Computed values

We ran HSE06, of the electrons alone, at long wavelengths on PbTi3O7 in Cm and found that its optical birefringence is 0.166 and its index of refraction is 2.280.